DFT results

compound  symmetry  case  theory  remark  isotropic ¹⁹⁵Pt hyperfine coupling a [MHz]
diamond cubic Si  Fd-3m  As on Si's site next to Pt on Si's site, charge 0, spin 1/2, about Cs symmetry, nucleus: Pt with 3 Si at 2.31 to 2.33 Å and 1 As at 2.43 Å, part of the defect and with the most spin  PBEsol on HSE06 geometries  transition-metal guests' couplings missed their lab check; much of the isotropic part may be the PAW potential's error; the orbital term is left out, and may be large  -95.2